formula & space group & functional & volume [Å³/atom] \\
\hline
Ti2V2GeSi & P4mm & LDA & 14 \\